Computed values

We ran TASK on r²SCAN+rVV10 geometries on a shorted capacitor of polar (Pca21) Hf0.5Zr0.5O2 (001) between O-ended IrO2(100) electrodes (8 cation planes thick, ordered alloy, rutile IrO2 strained to fit the film, abrupt single-domain model, polarization counted from cubic fluorite, with 1/2 O removed for each outermost cation at its top interface, polarized away from the top interface) (remark: not checked against measurements; the reference film became distorted at an interface) and found that its ΔΦ_Bn (top interface, vs. stoichiometric interface) is -1.33 eV.
We ran r²SCAN+rVV10 on a polar Pca2_1 Hf0.5Zr0.5O2(111) slab between the (0001) faces of two ruthenium electrodes shorted together (6 cation planes thick, ordered alloy, hcp Ru strained to fit the film, abrupt single-domain model, polarization counted from cubic fluorite, with Ge in place of all the outermost cations at its top interface, polarized toward the top interface) (remark: not checked against measurements; the film became distorted at an interface) and found that its ΔΦ_Bn (top interface, vs. stoichiometric interface) is 0.28 eV.
When (001)-oriented polar orthorhombic Hf0.5Zr0.5O2 (space group Pca2_1) between short-circuited titanium-terminated TiN(111) electrodes (8 cation layers thick, ordered alloy, rock-salt TiN strained to match the film, abrupt interfaces, single domain, polarization referenced to cubic fluorite, 1/2 extra H per outermost cation at the top interface, polarization pointing toward that interface) is calculated with TASK on r²SCAN+rVV10 geometries (remark: not checked against measurements; the reference film became distorted at an interface), the ΔΦ_Bn (top interface, vs. stoichiometric interface) is 1.24 eV.
When a polar Pca2_1 Hf0.5Zr0.5O2(001) slab between two RuAl(110) electrodes held at the same potential (8-cation-plane ordered film, CsCl-type RuAl strained to the film lattice, abrupt single-domain model, cubic fluorite as the zero of polarization, 1/2 H added for every outermost cation at the top interface, P directed toward it) is calculated with PBEsol on r²SCAN+rVV10 geometries (remark: not checked against measurements), the ΔΦ_Bn (top interface, vs. stoichiometric interface) is 0.23 eV.